DFT results

the gas-phase protolysis TaF5 + (CH3)2NNH2 → Ta(CH3N(CH3)NH)F4 + HF / ωB97X-D3(BJ) / 298 K reaction entropy at 1 bar -18.6 J/(mol K) / reaction zero-point energy change ΔE_ZPE -9.3 kJ mol⁻¹